Simulation summary

compound; symmetry; system; theory; result
CsSi; I41/acd; +2.25% biaxial strain in the (100) plane; PBEsol; "hole mass (harmonic mean over directions) 1.228 m_e; energy relative to the unstrained cell 2.900 meV/atom; mean in-plane stress, positive in tension 0.574 GPa"
Li2InPb; Fm-3m, #225; -; PET-OMat-S (machine-learned potential); "longitudinal speed of sound in a polycrystal 2.708 km/s; transverse speed of sound in a polycrystal 1.491 km/s; elastic Debye temperature 179.3 K"